With PBEsol, we obtain for the (001) surface plane of Nb3Au2 (space group I4/mmm) (7.6 Å film) a mean nearest-neighbor separation of 2.816 Å, a vertical distance between the film's topmost and bottommost nuclei of 6.010 Å and a shortest interatomic distance of 2.811 Å.
With PBEsol, we obtain for the (11-20) surface plane of CuGa2SiN4 (space group P-6m2) (4.8 Å film) a mean nearest-neighbor separation of 1.837 Å, a vertical distance between the film's topmost and bottommost nuclei of 3.850 Å and a shortest interatomic distance of 1.709 Å.
With LDA, we obtain for the (10-10) surface of sudburyite (PdSb) (space group P63/mmc) (3.5 Å film) a mean nearest-neighbor separation of 2.630 Å, a vertical distance between the film's topmost and bottommost nuclei of 1.875 Å and a shortest interatomic distance of 2.630 Å.
Calculations on the (110) surface plane of MnFePtGa (space group F-43m) (8.5 Å film) with PBE yield a mean nearest-neighbor separation of 2.569 Å, a vertical distance between the film's topmost and bottommost nuclei of 6.710 Å and a shortest interatomic distance of 2.536 Å.
Calculations on the (110) surface plane of Fe2CoCu (space group Pmmm) (4.2 Å film) with PBE yield a mean nearest-neighbor separation of 2.392 Å, a vertical distance between the film's topmost and bottommost nuclei of 2.651 Å and a shortest interatomic distance of 2.345 Å.
Calculations on the (110) surface plane of Cs2CaZnBr6 (space group Fm-3m) (11.8 Å film) with PBE yield a mean nearest-neighbor separation of 2.833 Å, a vertical distance between the film's topmost and bottommost nuclei of 12.57 Å and a shortest interatomic distance of 2.272 Å.
Calculations on the (010) surface of Ta2NbCN2 (space group Amm2) (9.2 Å film) with PBE yield a mean nearest-neighbor separation of 2.059 Å, a vertical distance between the film's topmost and bottommost nuclei of 8.288 Å and a shortest interatomic distance of 1.978 Å.
With PBEsol, we obtain for the (0001) surface of D019 WCo3 (space group P63/mmc) (4.0 Å film) a mean nearest-neighbor separation of 2.376 Å, a vertical distance between the film's topmost and bottommost nuclei of 1.997 Å and a shortest interatomic distance of 2.376 Å.
With PBE, we obtain for the (11-20) surface plane of WMo2 (space group P-3m1) (9.0 Å film) a mean nearest-neighbor separation of 2.673 Å, a vertical distance between the film's topmost and bottommost nuclei of 6.579 Å and a shortest interatomic distance of 2.667 Å.
With PBE, we obtain for the (100) surface of TiPtSi2 (space group Pmn21) (5.4 Å film) a mean nearest-neighbor separation of 2.475 Å, a vertical distance between the film's topmost and bottommost nuclei of 3.837 Å and a shortest interatomic distance of 2.395 Å.
With PBEsol, we obtain for the (111) surface plane of Nb (9.4 Å film) a mean nearest-neighbor separation of 2.678 Å, a vertical distance between the film's topmost and bottommost nuclei of 7.881 Å and a shortest interatomic distance of 2.560 Å.
Calculations on the (010) surface plane of RuCuBC (space group Amm2) (5.3 Å film) with PBEsol yield a mean nearest-neighbor separation of 1.863 Å, a vertical distance between the film's topmost and bottommost nuclei of 3.579 Å and a shortest interatomic distance of 1.529 Å.